First-principles data

compound; functional; net magnetic moment μ [μB per atom]
inverse trirutile Cr2TeO6; r²SCAN+U; 0.00